Within TASK, an O vacancy with added Cl near the interface of orthorhombic Hf0.5Zr0.5O2(100) on amorphous SiO2 (0.3 Å into the orthorhombic Hf0.5Zr0.5O2 from interface 1) (remark: one site in one model; shallow levels aren't counted; includes a wider rearrangement of the stack) is found to have an equilibrium defect charge state for EF at the orthorhombic Hf0.5Zr0.5O2 VBM of 3 e and a lowest-energy charge state with the Fermi level at the conduction-band minimum of orthorhombic Hf0.5Zr0.5O2 of -1 e.